First-principles data

At the B3LYP-D4/C-PCM with no outer waters level, aqueous [NiCl(OH)(H2O)4] (octahedral, triplet) shows a Ni–Cl bond length of 2.419 angstrom, a r(Ni-OH) of 1.981 angstrom and a d(Ni–OH2) of 2.142 angstrom.
According to B3LYP-D4/C-PCM with no outer waters, [NiCl2(H2O)4] in aqueous solution (octahedral, triplet) has a Ni–Cl bond length of 2.389 angstrom, a distance from Ni to the nearest coordinated water oxygen of 2.120 angstrom and a Ni–H2O bond length (max) of 2.136 angstrom.